Calculated properties

[PBEsol] C-decorated (11-24)[1-100] symmetric tilt grain boundary in hcp Ru, 1.55 solute atoms per nm² (remark: the same calculation in r2SCAN missed its lab check): strongest-binding-site segregation energy, relative to the most stable site in bulk Ru (negative if bound) = -1.47 eV